MnNiP2 (Pmn2_1) | r²SCAN | resistivity × MFP, worst axis: 24.1 ×10⁻¹⁶ Ω m²
Cu6Zn3As4S12 (P1) | r²SCAN | electron band mass: 1.20 mₑ
Cs2NiF5 (P4/mmm) | r2SCAN+U | electric field gradient Vzz at Cs: 13.0 ×10²¹ V/m² | η of the EFG at Cs: 0.55 | magnitude of e²qQ/h at the Cs site: 1.08 MHz | maximum cesium nuclear quadrupole resonance (NQR) frequency: 0.224 MHz | electric field gradient Vzz at Ni: -8.85 ×10²¹ V/m² | η of the EFG at Ni: 0.00
Pt2Ge3 (Pnma) | r²SCAN | nearest-neighbour Pt–Ge distance: 2.50 angstrom | nearest-neighbour Ge–Ge distance: 2.52 angstrom
Ta5VFe4 (P4/mmm) | r²SCAN | electric field gradient Vzz at V: 2.62 ×10²¹ V/m² | η of the EFG at V: 0.00 | magnitude of e²qQ/h at the V site: 3.29 MHz | maximum vanadium nuclear quadrupole resonance (NQR) frequency: 0.705 MHz
C12H21ClN2O (P-1) | r2SCAN+rVV10 | E_above_hull: 113 meV atom⁻¹ | cohesive energy (E_coh): 4.43 eV per atom | volumetric mass density: 1.30 g/cm3
Y6GaAs2Se3 (C2/m) | r²SCAN | imaginary dielectric function ε2 (interband only) at 0.5 eV: 21 | imaginary dielectric function ε2 (interband only) at 0.75 eV: 11 | imaginary dielectric function ε2 (interband only) at 1 eV: 12 | imaginary dielectric function ε2 (interband only) at 1.25 eV: 11 | imaginary dielectric function ε2 (interband only) at 1.5 eV: 8.5 | imaginary dielectric function ε2 (interband only) at 2 eV: 6.1
ScHf2Rh3 (P4/mmm) | r²SCAN | Drude plasma energy ħΩ_p: 5.86 eV | root mean square (RMS) electron velocity on the Fermi surface: 5.36 ×10⁵ m/s | interconnect figure of merit ρλ: 8.17 ×10⁻¹⁶ Ω m² | minimum plasma energy ħω_p: 5.58 eV | ωp,max: 6.36 eV | ρλ product along the best axis: 7.79 ×10⁻¹⁶ Ω m²